With MACE-MPA-0 (machine-learned potential), we obtain for tetragonal PdNi₂Tl [#123] a formation energy of 0.10 eV per atom. With optB88-vdW+U, we obtain for tetragonal HfZrN₂O [#107] a volume of 17.7 Å³ per atom. Calculations on monoclinic HfSnS₄ [#10] with r²SCAN+D3(BJ) yield a mean lattice thermal conductivity at 300 K of 4.950 W/(m K) and a mean lattice thermal conductivity at 300 K with a single isotope of each element of 4.993 W/(m K). With BLYP+D3, we obtain for rhombohedral silicon phosphide (SiP) [#166] ((0001) biaxial strain, ε = +1%) an energy relative to the unstrained cell of 2.447 meV/atom and a mean in-plane stress, positive in tension of 1.750 GPa. With HSE, we obtain for monoclinic CuSc₂CrO₆ [#12] (remark: doubtful) a computed band gap of 1.86 eV. With rSCAN, we obtain for orthorhombic ScGa₂AlN₄ [#38] (remark: doubtful: it includes the strain energy of another functional's geometry) a formation energy of -1.10 eV per atom. Calculations on orthorhombic Pb₄SeTe₃ [#65] with r²SCAN yield a lattice constant a of 9.117 Å, a lattice constant b of 12.89 Å, a lattice constant c of 4.560 Å, a density of 7.995 g/cm³ and a mean distance to the nearest neighbour of 3.188 Å. Calculations on Ba8SbP3 [Amm2] with r²SCAN+SOC yield a volume of 37.9 Å³ per atom. With MS0, we obtain for triclinic CdIn₂SeTe₃ [#1] an electron effective mass of 0.13 electron masses. With r²SCAN+rVV10, we obtain for rhombohedral MgCdPd₃Si [#160] (remark: doubtful: it includes the strain energy of another functional's geometry) a formation energy of -0.58 eV per atom. Calculations on TlInTeS4 [I-4] with GGA-PBEsol yield a formation energy of -0.23 eV per atom. With SevenNet-0 (machine-learned potential), we obtain for tetragonal Mg₆HgO₇ [#139] a bulk modulus of 150 GPa. With HSE, we obtain for tetragonal Hf₂TaCN₂ [#139] (remark: doubtful: it includes the strain energy of another functional's geometry) a formation energy of -1.42 eV per atom. With HSE, we obtain for rock salt indium phosphide [#225] (remark: doubtful) a density of states within about 0.4 eV of the Fermi level of 0.426 states/eV per atom. Calculations on tetragonal Cs₃Ag₂Cl [#123] with rev-vdW-DF2 yield a bulk modulus of 11 GPa. With optB88-vdW, we obtain for ICl [Cmcm] (remark: doubtful: it relaxed to a cell whose proportions differ from the given one's by over 8%) a computed smallest direct gap of 1.071 eV. With HSE, we obtain for Rh4Bi4Se3S [R3] (+1.6% uniaxial strain along [11-20], other dimensions held) a computed band gap of 0.76 eV. Calculations on hexagonal perovskite barium nickelate ((101̄0)-plane biaxial strain: +1.5%, cell clamped out of plane) with LDA yield a computed band gap of 1.01 eV. Calculations on MnZnGe [P4/nmm] with r²SCAN (remark: not the ground state) yield a formation energy of -0.08 eV per atom. With GGA-PBEsol, we obtain for ZnO [F-43m] (-2.4% uniaxial strain along [110]) an energy relative to the unstrained cell of 2.738 meV/atom and a uniaxial stress, positive in tension of -2.704 GPa. With HSE06+D3(BJ), we obtain for trigonal Cr₂S₃Se [#156] (at p = 4 GPa) a computed band gap of 0.50 eV. With HSE, we obtain for rhombohedral BaRhAg₂ [#160] a computed band gap of 0.00 eV. Calculations on trigonal AuCuAl [#156] with MACE-MPA-0 (machine-learned potential) (remark: doubtful: the cell is unstable against strain in DFT) yield an elastic constant C11 of 182.3 GPa, an elastic constant C12 of 96.10 GPa, an elastic constant C13 of 69.48 GPa, an elastic constant C33 of 173.1 GPa and an elastic constant C44 of 11.11 GPa. Calculations on tetragonal SrAuCuSi₂ [#119] (uniaxial strain ε = +1.6% along [001]) with MS0 yield a volume of 18.4 Å³ per atom. With BEEF-vdW, we obtain for monoclinic AlGaS₃ [#9] a formation energy of -0.95 eV per atom. Calculations on Ca4SbAs [P4/mmm] with LDA yield a density of states within about 0.2 eV of the Fermi level of 0.479 states/eV per atom. With r²SCAN, we obtain for trigonal CaScAg₂Pb₂ [#164] (using the CaScCu₂Pb₂ cell parameters) (remark: without LO-TO splitting) a highest zone-center phonon of 229 cm⁻¹. With GGA-PBEsol, we obtain for ZrTa2VSi2 [Cm] a formation energy of -0.56 eV per atom. With optPBE-vdW, we obtain for trigonal H₂AsPZrO₆ [#143] a formation energy of -1.95 eV per atom. With GGA-PBEsol, we obtain for tetragonal CdGa₂SnAs₄ [#121] an elastic constant C44 of 40.88 GPa, a highest zone-centre vibration of the computed cell of 239.7 cm⁻¹, a Poisson's ratio (Hill average) of 0.281, a longitudinal speed of sound in a polycrystal of 4.311 km/s, a transverse speed of sound in a polycrystal of 2.379 km/s and an elastic Debye temperature of 269.2 K. With GGA-PBEsol, we obtain for trigonal HfFeS₂ [#162] (remark: not the ground state) a volume of 15.4 Å³ per atom. Calculations on rhombohedral In₃Al₂P₂As₃ [#160] ((0001) biaxial strain, ε = +1%) with B3LYP yield a computed smallest direct gap of 1.168 eV, an energy relative to the unstrained cell of 2.200 meV/atom and a mean in-plane stress, positive in tension of 1.325 GPa.